Computed values

| crystal | system | functional | remark | nearest Mo neighbor distance of the N solute [angstrom] | nearest Cu neighbor distance of the N solute [angstrom] | Bader charge of solute N [e] | V_Voronoi of the N solute [Å³] |
|---|---|---|---|---|---|---|---|
| N at the coincidence interface of Cu(111) with Mo(110) | most stable site, one solute atom per 1.11 nm², matched at 10:8 surface cells, rotated by 5.3°, Mo strained by 0.3% and -1.7% | r2SCAN | an idealized interface, with no sites tried inside the Mo | 1.96 | 2.53 | -1.47 | 9.6 |